Simulation summary

Within r²SCAN+D3(BJ)-ATM+SOC, a (110)-oriented ordered Ta₀.₈Nb₀.₂Mo surface (P4/mmm) (slab thickness = 9.0 Å) is found to have a calculated band gap of 0.00 eV.